DFT results

MACE-MPA-0 (machine-learned potential) predicts that Mn2FePtCo2 [P4mm] has a formation energy from the elements of -0.1 eV atom⁻¹.
HSE predicts that wurtz-stannite Cu2CdSiS4 ((010) in-plane biaxial strain of +0.75%) has a calculated energy gap of 2.3 eV. Experiment gives unstrained Cu2CdSiS4 (orthorhombic, Pmn21) a band gap of 2.45 eV.